[r2SCAN+rVV10] BiAs3 in Pmm2: optical absorption per unit volume of a small spherical particle in water between 400 and 700 nm = 7.4 μm²/μm³, optical absorption per unit volume of a small spherical particle in water between 700 and 1350 nm = 2.2 μm²/μm³
[DFT-r2SCAN] Ba2Ni3As4 in Fmmm: optical absorption per unit volume of a small spherical particle in water between 400 and 700 nm = 13 μm²/μm³, optical absorption per unit volume of a small spherical particle in water between 700 and 1350 nm = 2.6 μm²/μm³